{"formula": "InGaZnO₄ in the amorphous phase", "case": "O atom (neighbours Ga at 1.89 Å (which has 4 O), In at 2.07 Å (5 O), In at 2.14 Å (4 O); 2.32 Å from the defect) at an O vacancy (charge +1; the missing O was bonded to 3 In and 1 Zn; nearest metals Zn at 1.8 Å, In at 2.0 Å, In at 2.3 Å, In at 2.5 Å and Ga at 3.6 Å)", "xc": "LAK on r2SCAN geometries", "remark": "a learned potential made the glass; this form is never the stable one in HSE06", "spin-up minus spin-down s-electron count in the atomic PAW sphere [electrons]": 0.008, "p contribution to the atom's net spin in its projector augmented-wave (PAW) sphere [electrons]": 0.072}